With DFT (LDA), we obtain for a Zn₂Zr₃O(0 0 1) slab in P4₁32 (7.2 Å slab) (remark: doubtful: it includes the strain energy of another functional's geometry) a surface energy of 2.02 J/m^2.
With DFT (r2SCAN), we obtain for the (100) surface of K2CuVSe4 in Fddd (5.5 Å film) a surface energy of 0.73 J/m^2.
Calculations on an Ag₄Au₃Mg₂(1 0 0) slab in C2/m (8.7 Å slab) with HSE12s+SOC (remark: doubtful: it includes the strain energy of another functional's geometry) yield a surface energy of 1.03 J/m^2.
Calculations on a NiNb₄(0 1 0) slab in Fmmm (6.4 Å slab) with DFT (r2SCAN) yield a surface energy of 2.30 J/m^2.